DFT results

| formula | space group | functional | formation enthalpy [eV per atom] |
|---|---|---|---|
| H4SnNCl3 | #146 | MACE-MPA-0 (machine-learned potential) | -0.89 |
| LiSrP | #166 | DFT (r2SCAN) | -1.06 |
| Sc3GeTe2 | P-3m1 | WC | -1.14 |
| YRuIn5 | #123 | WC | -0.33 |